First-principles data

GaSc6Te2 (space group P-62m, No. 189), neutral missing scandium atom (12-fold site), cell size N_atoms = 27 by PBEsol → density of states N(E) averaged over approximately E_F ± 0.4 eV 1.065 states/eV per atom
AsMoP3W (space group Cm, No. 8), neutral missing phosphorus atom (next to 1 P), cell size N_atoms = 36 by PBEsol → density of states N(E) averaged over approximately E_F ± 0.4 eV 0.349 states/eV per atom
ZnGeAs2 (space group R3m) by PBEsol → density of states N(E) averaged over approximately E_F ± 0.4 eV 0.178 states/eV per atom
lautite (AsCuS), silver-on-copper substitution, site fraction 1/8 by PW91 → density of states N(E) averaged over approximately E_F ± 0.4 eV 0.109 states/eV per atom